DFT results

low-cristobalite SiO₂ (101) facet terminated by single silanols at 4.9/nm², C atom (in C5CrO5; bonded to O and Cr; C-O 1.15 Å, C-Cr 1.89 Å; one of 4 alike) of the adsorbed product of the step Cr(CO)6 → Cr(CO)5* + CO, coverage 0.61 per nm²
functional: r2SCAN ΔSCF on r2SCAN+rVV10 geometries
remark: not checked against measurements; the product may have lower forms; less sure, as electrons probably drifted into a level that the hole pulls down
core-level C 1s binding-energy shift (relative to C bonded to O and Cr in gaseous Cr(CO)6): -1.20 eV
final-state (screening) part of the C 1s shift (relative to C bonded to O and Cr in gaseous Cr(CO)6): -0.71 eV